We ran r²SCAN on antimony on the arsenic site (site 1 of 2) in As2B5N3 [Cm, monoclinic] (sublattice concentration 1/6) and found that its ΔE_sub is 3.28 eV.